First-principles data

Task: estimate the PBEsol on rescaled r2SCAN geometries result for interstitial I in IrAl (space group Pm-3m) (under 1 bar each of HI and H2, if no compound forms) (remark: not checked against measurements; the real crystal is probably full of vacancies, unlike this ideal one; the small cell strains the interstitial, raising its energy).
Answer: log10 of the solubility in I atoms per host atom (100 °C) -183.5, log10 of the solubility in I atoms per host atom (400 °C) -104.0 and log10 of the solubility in I atoms per host atom (800 °C) -67.0

Q: What does DFT-LDA give for layered hexagonal phase of Al$_{0.75}$Sc$_{0.25}$N containing calcium at 8.33% and zirconium at 8.33% of the cation sites, constrained to stay flat (stress-free, one quasi-random Al28Sc12Zr4Ca4N48 cell) (remark: not checked against measurements)?
A: The energy relative to the wurtzite phase is 36.7 meV per formula unit.